Calculated properties

| Formula | Case | Functional | Remark | Result |
|---|---|---|---|---|
| unsupported 5-cation-layer Hf₀.₅Zr₀.₅O₂ (111) slab cleaved from the monoclinic P21/c phase | Hf and Zr on alternating planes, each surface covered with 3 NH₃ per 49 Å² cell | one-shot HSE06 on r2SCAN+rVV10 orbitals and geometries | not checked against measurements; sensitive to the arrangement of H; the k-mesh can miss a band edge | ionisation energy (mean of both faces) 5.23 eV; electron affinity (mean of both faces) 0.69 eV |
| a free-standing (001) film of 6 cation layers cut from monoclinic (P21/c) Hf0.5Zr0.5O2 | Hf and Zr in alternate planes, 2×1 cell, bare, doped with 1 Mg for Hf and 1 O vacancy per 53 Å² cell, dopants in the second cation layer at the face with the lower vacuum level before doping | r2SCAN+rVV10 | not checked against measurements; the k-mesh can miss a band edge | ionisation energy (face with the higher vacuum level before doping) 8.13 eV; ionisation energy (face with the lower vacuum level before doping) 8.14 eV; electron affinity (face with the higher vacuum level before doping) 3.71 eV; electron affinity (face with the lower vacuum level before doping) 3.72 eV; calculated band gap (counting any surface states) 4.41 eV |
| substrate-free film of 7 cation layers cut parallel to (0001) from a wurtzite-type GaN crystal (P63mc) | p(2×2), +P face capped with 3 OH⁻ and −P face with 3 H⁺, 1 In on Ga sites per 35 Å², dopants in the top cation layer of the +P face | r2SCAN+rVV10 | not checked against measurements; sensitive to the arrangement of H; the k-mesh can miss a band edge | ionisation energy (polarization's positive face) 4.93 eV; ionisation energy (polarization's negative face) 3.85 eV; electron affinity (polarization's positive face) 3.01 eV; electron affinity (polarization's negative face) 1.94 eV; calculated band gap (counting any surface states) 1.92 eV |
| unsupported 6-cation-layer ZrO₂ (001) slab cleaved from the monoclinic P21/c phase | bare 2×1 slab cell with 2 N on O sites and 1 vacant O site per 54 Å² cell, dopants in the outermost cation layer | one-shot HSE06 on r2SCAN+rVV10 orbitals and geometries | not checked against measurements; the k-mesh can miss a band edge | ionisation energy (face near the dopants) 7.40 eV; ionisation energy (far face) 8.12 eV; electron affinity (face near the dopants) 2.74 eV; electron affinity (far face) 3.46 eV; calculated band gap (counting any surface states) 4.66 eV |
| free-standing HfO₂ slab (parent phase: tetragonal P42/nmc, orientation: (100), cation layers: 8) | hkl in the 3.6 × 3.6 × 5.2 Å cell setting, NH-for-O substitution at 1 per 37 Å² on each face | r2SCAN+rVV10 | not checked against measurements; it may have no barrier to the lower form; sensitive to the arrangement of H; only metastable; the k-mesh can miss a band edge | ionisation energy (mean of both faces) 5.86 eV; electron affinity (mean of both faces) 1.57 eV; calculated band gap (counting any surface states) 4.30 eV |
| isolated slab of 5 cation layers cleaved from bulk Fm-3m fluorite CeO₂ parallel to (111) | +2% equibiaxial strain, adsorbate-free | r2SCAN+rVV10 | the same calculation in HSE06 missed its lab check; the k-mesh can miss a band edge | ionisation energy (from the bulk band edge, mean of both faces) 6.51 eV |
| free-standing Hf₀.₅Zr₀.₅O₂ slab (parent phase: tetragonal P42/nmc, orientation: (101), cation layers: 6) | indexed on a 3.6 × 3.6 × 5.2 Å cell, Hf and Zr in alternate planes, bare, doped with 1 Y for Hf and 1 interstitial H per 45 Å² cell, dopants in the middle layers | r2SCAN+rVV10 | not checked against measurements; the doped film is only metastable; the k-mesh can miss a band edge | ionisation energy (face with the higher vacuum level) 7.13 eV; ionisation energy (face with the lower vacuum level) 6.95 eV; electron affinity (face with the higher vacuum level) 2.96 eV; electron affinity (face with the lower vacuum level) 2.78 eV; calculated band gap (counting any surface states) 4.17 eV |
| substrate-free (100) film of beta-Ga₂O₃ (C2/m) made up of 6 cationic layers | surface-doped with 1 In for Ga per 35 Å² cell (outermost cation layer), 2×1, clean, cell for indices 12.2 × 3.0 × 5.8 Å | r2SCAN+rVV10 | not checked against measurements; the k-mesh can miss a band edge | ionisation energy (face near the dopants) 6.91 eV; ionisation energy (far face) 7.18 eV; electron affinity (face near the dopants) 4.18 eV; electron affinity (far face) 4.45 eV; calculated band gap (counting any surface states) 2.73 eV |
| freestanding anatase (I41/amd) TiO₂ (101) slab with 6 cation layers | 2×1 cell, bare, 1 Al_Ti + 1 H_i per 39 Å² cell, dopants in the outermost cation layer | one-shot HSE06 on r2SCAN+rVV10 orbitals and geometries | not checked against measurements; the k-mesh can miss a band edge | ionisation energy (face near the dopants) 7.83 eV; ionisation energy (far face) 8.40 eV |
| unsupported 6-cation-layer HfO₂ (111) slab cleaved from the monoclinic P21/c phase | clean surfaces, 2 Gd substituting for Hf and 1 O vacancy per 49 Å² cell, dopants in the surface cation layer | r2SCAN+rVV10 | not checked against measurements; the k-mesh can miss a band edge; 4f levels left out | ionisation energy (face near the dopants) 6.61 eV; ionisation energy (far face) 6.93 eV; electron affinity (face near the dopants) 2.33 eV; electron affinity (far face) 2.65 eV; calculated band gap (counting any surface states) 4.28 eV |
| isolated TiO₂(110) slab of 4 cation planes built from the α-PbO₂-like Pbcn phase | Miller indices referred to a 4.5 × 5.5 × 4.9 Å cell, 3 H₂O adsorbed per 35 Å² surface cell on each side | one-shot HSE06 on r2SCAN+rVV10 orbitals and geometries | not checked against measurements; some molecules are loosely bound and turn easily; sensitive to the arrangement of H; the k-mesh can miss a band edge | ionisation energy (face with the higher vacuum level) 8.04 eV; ionisation energy (face with the lower vacuum level) 7.63 eV |
| a free-standing (001) film of 6 cation layers cut from monoclinic (P21/c) Hf0.5Zr0.5O2 | Hf and Zr in alternate planes, 2×1 cell, bare, doped with 1 Ca for Hf and 1 O vacancy per 53 Å² cell, dopants in the middle layers | one-shot HSE06 on r2SCAN+rVV10 orbitals and geometries | not checked against measurements; the k-mesh can miss a band edge | ionisation energy (face with the higher vacuum level before doping) 8.89 eV; ionisation energy (face with the lower vacuum level before doping) 8.05 eV; electron affinity (face with the higher vacuum level before doping) 3.61 eV; electron affinity (face with the lower vacuum level before doping) 2.77 eV; calculated band gap (counting any surface states) 5.27 eV |
| unsupported 6-cation-layer ZrO₂ (1̄11) slab cleaved from the monoclinic P21/c phase | with 2 H2O taken up on each face, doped with 1 La for Zr and 1 interstitial H per 44 Å² cell, dopants in the second cation layer | r2SCAN+rVV10 | not checked against measurements; sensitive to the arrangement of H; the k-mesh can miss a band edge | ionisation energy (face near the dopants) 6.39 eV; ionisation energy (far face) 6.63 eV; electron affinity (face near the dopants) 2.16 eV; electron affinity (far face) 2.40 eV; calculated band gap (counting any surface states) 4.23 eV |
| a free-standing (111) film of 6 cation layers cut from monoclinic (P21/c) Hf0.5Zr0.5O2 | Hf and Zr in alternate planes, bare, doped with 2 Gd for Hf and 1 O vacancy per 49 Å² cell, dopants in the second cation layer | r2SCAN+rVV10 | not checked against measurements; the k-mesh can miss a band edge; 4f levels left out | ionisation energy (face near the dopants) 6.37 eV; ionisation energy (far face) 7.17 eV; electron affinity (face near the dopants) 2.53 eV; electron affinity (far face) 3.34 eV; calculated band gap (counting any surface states) 3.84 eV |
| unsupported 6-cation-layer ZrO₂ (111) slab cleaved from the monoclinic P21/c phase | bare, 1 Ti_Zr per 49 Å² cell, dopants in the surface cation layer | r2SCAN+rVV10 | not checked against measurements; the k-mesh can miss a band edge | ionisation energy (face near the dopants) 7.42 eV; ionisation energy (far face) 7.12 eV; electron affinity (face near the dopants) 3.64 eV; electron affinity (far face) 3.34 eV; calculated band gap (counting any surface states) 3.78 eV |
| freestanding (001)-oriented Hf₀.₅Zr₀.₅O₂ thin film 6 cation layers thick, cut from the ferroelectric orthorhombic Pca2_1 phase | polar axis c, Hf and Zr in alternate planes, 1×2 cell, with 2 × (OH⁻ added on the positive face and H⁺ added on the negative face), doped with 1 Ce for Hf per 53 Å² cell, dopants in the outermost cation layer at the polarization's negative face | r2SCAN+rVV10 | not checked against measurements; sensitive to the arrangement of H; the k-mesh can miss a band edge | ionisation energy (polarization's positive face) 6.76 eV; ionisation energy (polarization's negative face) 6.33 eV; electron affinity (polarization's positive face) 4.73 eV; electron affinity (polarization's negative face) 4.30 eV; calculated band gap (counting any surface states) 2.03 eV |
| unsupported ultrathin film of alpha-phase Ga₂O₃ (corundum, R3̄c) consisting of 10 cation layers parallel to (101̄0) | indexed with a = 5.0 Å, b = 5.0 Å, c = 13.4 Å, no adsorbates | one-shot HSE06 on r2SCAN+rVV10 orbitals and geometries | not checked against measurements; the k-mesh can miss a band edge | ionisation energy (mean of both faces) 8.14 eV; electron affinity (mean of both faces) 4.24 eV; calculated band gap (counting any surface states) 3.90 eV |
| unsupported (101) slab of rutile SnO₂ (space group P42/mnm) containing 3 cation layers | unpassivated | HSE06 on r2SCAN+rVV10 geometries | not checked against measurements; the k-mesh can miss a band edge | ionisation energy (mean of both faces) 8.28 eV; electron affinity (mean of both faces) 5.98 eV; calculated band gap (counting any surface states) 2.30 eV |
| freestanding (111)-oriented Hf₀.₅Zr₀.₅O₂ thin film 6 cation layers thick, cut from the ferroelectric orthorhombic Pca2_1 phase | polar axis c, Hf and Zr in alternate planes, with 1 × (OH⁻ added on the positive face and H⁺ added on the negative face), doped with 1 Si for Hf per 45 Å² cell, dopants in the middle layers | r2SCAN+rVV10 | not checked against measurements; sensitive to the arrangement of H; the k-mesh can miss a band edge | ionisation energy (polarization's positive face) 6.60 eV; ionisation energy (polarization's negative face) 5.63 eV; electron affinity (polarization's positive face) 2.78 eV; electron affinity (polarization's negative face) 1.82 eV; calculated band gap (counting any surface states) 3.81 eV |
| cubic GaN (110) slab model (rock salt, Fm-3m, 10 cation layers, no substrate) | 2 by 2 cell, each surface having taken up 5 H₂O for every 50 Å² | r2SCAN+rVV10 | not checked against measurements; sensitive to the arrangement of H; the k-mesh can miss a band edge | ionisation energy (mean of both faces) 3.59 eV; electron affinity (mean of both faces) 1.69 eV; calculated band gap (counting any surface states) 1.90 eV |
| a free-standing (110) film of 6 cation layers cut from rutile (P42/mnm) TiO2 | 2×1 cell, bare, doped with 2 Lu for Ti and 1 O vacancy per 38 Å² cell, dopants in the second cation layer | one-shot HSE06 on r2SCAN+rVV10 orbitals and geometries | not checked against measurements; the k-mesh can miss a band edge; 4f levels left out | ionisation energy (face near the dopants) 8.62 eV; ionisation energy (far face) 8.36 eV |
| a free-standing (10-10) film of 6 cation layers cut from wurtzite (P63mc) AlN | 3×2 cell, bare, doped with 1 Y for Al per 92 Å² cell, dopants in the second cation layer | r2SCAN+rVV10 | not checked against measurements; the k-mesh can miss a band edge | ionisation energy (face near the dopants) 5.60 eV; ionisation energy (far face) 5.85 eV; electron affinity (face near the dopants) 2.61 eV; electron affinity (far face) 2.87 eV; calculated band gap (counting any surface states) 2.98 eV |
| a free-standing (0001) film of 4 cation layers cut from hexagonal (P-3m1) La2O3 | indexed on a 3.9 × 3.9 × 6.1 Å cell, 2×2 cell, with 3 × (O replaced by NH) on each face per 53 Å² cell | one-shot HSE06 on r2SCAN+rVV10 orbitals and geometries | this method missed its lab check; sensitive to the arrangement of H; the k-mesh can miss a band edge | ionisation energy (from the bulk band edge, mean of both faces) 6.18 eV |
| a free-standing (-111) film of 6 cation layers cut from monoclinic (P21/c) Hf0.5Zr0.5O2 | Hf and Zr in alternate planes, 2×1 cell, bare, doped with 2 La for Hf and 1 O vacancy per 88 Å² cell, dopants in the outermost cation layer | one-shot HSE06 on r2SCAN+rVV10 orbitals and geometries | not checked against measurements; the k-mesh can miss a band edge | ionisation energy (face near the dopants) 6.76 eV; ionisation energy (far face) 7.59 eV; electron affinity (face near the dopants) 1.61 eV; electron affinity (far face) 2.44 eV; calculated band gap (counting any surface states) 5.15 eV |